Calculated properties

Q: What does DFT (PBE) give for tetragonal SnGeO₂ (space group P4mm) (remark: doubtful: it includes the strain energy of another functional's geometry)?
A: The energy of formation is -1.1 eV/atom.

Q: What does DFT (PBEsol) give for triclinic SnGe₂Te₃ (space group P1) (ordered, space group P1, 56% unlike pairs)?
A: The energy of formation is -0.2 eV/atom.

Q: What does DFT (PBE) give for rhombohedral RuAlLa₂O₆ (space group R3̄)?
A: The energy of formation is -2.7 eV/atom.

Task: estimate the PET-MAD-S 1.6 (machine-learned potential) result for orthorhombic GaIn₂Sb₃ (space group Imm2).
Answer: energy of formation -0.2 eV/atom

Q: What does PW91 give for orthorhombic MoW₂O₉ (space group Cmmm)?
A: The energy of formation is -2.2 eV/atom.

Q: What does DFT-LDA give for trigonal Ge₂BiAsTe₅ (space group P3m1) (remark: doubtful: it includes the strain energy of another functional's geometry)?
A: The energy of formation is -0.1 eV/atom.

Q: What does DFT (PBE) give for rhombohedral ZnCu₃Mg₂ (space group R3̄m)?
A: The energy of formation is -0.2 eV/atom.

Task: estimate the DFT-LDA result for cubic PdSi (palladium monosilicide) (space group P2₁3) (remark: doubtful: it includes the strain energy of another functional's geometry).
Answer: energy of formation -0.4 eV/atom
Experimentally, PdSi (Pnma) has a formation enthalpy of -57.7 kJ/mol (298 K).